* Hf0.5Zr0.5O2 in the polar orthorhombic Pca2_1 structure with Y replacing 6.25% and Ge replacing 3.12% of the cations, charge-balanced by vacancies on 1.56% of the O sites, cell relaxed to zero stress, single Zr15Hf14Y2GeO63 SQS, all units switched together via the tetragonal structure: r²SCAN (remark: not checked against measurements) barrier height for polarization switching 42.1 meV per formula unit, energy of the switched state relative to the initial state, with the dopant sites unchanged 25.3 meV per formula unit, c-axis spontaneous polarization, half the polarization change on switching 43.6 μC cm⁻²
* Y-doped polar orthorhombic Hf0.5Zr0.5O2 (Pca2₁) with Y on 6.25% of cation sites and charge-compensating vacancies on 1.56% of O sites, zero stress, single Hf15Zr15Y2O63 SQS, homogeneous polarization switching via Pbcm, O ions crossing the cation planes: GGA-PBEsol (remark: not checked against measurements) barrier height for polarization switching 148.8 meV per formula unit, energy of the switched state relative to the initial state, with the dopant sites unchanged 3.3 meV per formula unit, c-axis spontaneous polarization, half the polarization change on switching 66.4 μC cm⁻²
* Zr-doped o-HfO2 (Pca2₁) at 75% of the cation sites, with the dopants layered in successive adjacent cation planes perpendicular to a, Zr24Hf8O64 cell at zero stress, coherent polarization reversal in which polar layers become spacers and vice versa: HSE06 on r2SCAN+rVV10 geometries (remark: not checked against measurements; may be too low, as this method's own top may lie elsewhere; another path to the same state is lower) barrier height for polarization switching 51.4 meV per formula unit
* wurtzite AlN doped with 4.17% B on the cation sites, uniform switching path through layered-hexagonal, (0001) film, ε_biax = 0%, one quasirandom Al46B2N48 cell: DFT-LDA (remark: not checked against measurements) barrier height for polarization switching 403.9 meV per formula unit, energy of the switched state relative to the initial state, with the dopant sites unchanged 0.0 meV per formula unit
* wurtzite AlN doped with 16.7% La on the cation sites, uniform switching path through layered-hexagonal, (0001) film, ε_biax = 0%, one quasirandom Al40La8N48 cell: GGA-PBEsol (remark: not checked against measurements) barrier height for polarization switching 410.4 meV per formula unit, energy of the switched state relative to the initial state, with the dopant sites unchanged 10.5 meV per formula unit, c-axis spontaneous polarization, half the polarization change on switching 121.1 μC cm⁻²
* Ti-alloyed polar Pca2₁ ZrO2 with Ti on 6.25% of cation sites, (001) film under -3% biaxial strain, one quasirandom Zr30Ti2O64 supercell, lowest of the unconstrained polarization-reversal paths found, 32 f.u. reversed: r2SCAN+rVV10 (remark: not checked against measurements; the path passes a structure below both polar states) barrier height for polarization switching 22.1 meV per formula unit
* Ta/N co-substituted polar orthorhombic ZrO2, Ta at 12.5% of the cation sublattice and N at 6.25% of the anion sublattice, no applied stress, Zr28Ta4O60N4 quasirandom supercell (one configuration), homogeneous reversal via polar-spacer layer interchange: HSE06 on r2SCAN+rVV10 geometries (remark: not checked against measurements; the band's highest image may be no saddle; may be too low, as this method's own top may lie elsewhere; another path to the same state is lower) barrier height for polarization switching 43.5 meV per formula unit
* Ca-doped polar orthorhombic ZrO2 (Pca2₁) with Ca on 3.12% of cation sites and charge-compensating vacancies on 1.56% of O sites, (111)-oriented film at +2% epitaxial strain, biaxial, one Zr31CaO63 special quasirandom structure, uniform switching through the Pbcm phase, oxygen ions passing through the cation planes: r²SCAN (remark: not checked against measurements) barrier height for polarization switching 151.0 meV per formula unit, energy of the switched state relative to the initial state, with the dopant sites unchanged -1.7 meV per formula unit, c-axis spontaneous polarization, half the polarization change on switching 71.2 μC cm⁻²